Q: What does GGA-PBEsol give for the (010) surface plane of Ga-I (11.5 Å film)?
A: The mean nearest-neighbour distance is 2.598 angstrom, the film thickness (nucleus to nucleus) is 9.514 angstrom and the shortest interatomic distance is 2.548 angstrom.

Q: What does PET-OMat-S (machine-learned potential) give for trigonal TaSi3C4 in P3m1, #156?
A: The mean atomic volume is 11.4 Å³ per atom.

Q: What does GGA-PBEsol give for Pb substituting for Ag in Mg2PdAg in P4/mmm (1 in 8) (remark: doubtful: it includes the strain energy of another functional's geometry)?
A: The energy of substitution is 0.52 eV.

Q: What does rSCAN give for the (010) surface plane of monoclinic Pb5S4Se in C2/m, #12 (4.3 Å film) (remark: doubtful: it includes the strain energy of another functional's geometry)?
A: The surface energy per unit area is 0.21 J m-2.